formula	space group	functional	remark	calculated band-gap energy [eV]
tetragonal GdAgTe2	P-42_1m, tetragonal	HSE06 hybrid DFT	-	1.5
orthorhombic Tm4BS3	Cmmm, orthorhombic	r2SCAN meta-GGA	4f levels left out	0.0